{"compound": "ScAlN2", "space_group": "P4/mmm", "method": "r2SCAN", "remark": "doubtful: it includes the strain energy of another functional's geometry", "E_mix (ref. ScN and AlN, both Fm-3m) [meV/atom]": 205.0}